DFT results

* orthorhombic GaZn2Cu8 (No. 71): r2SCAN V_zz(Zn) -2.77 ×10²¹ V/m², η_Q(Zn) 0.22, Zn quadrupolar coupling magnitude 8.17 MHz, highest Zn NQR frequency 2.43 MHz, V_zz(Ga) -2.24 ×10²¹ V/m², η_Q(Ga) 0.54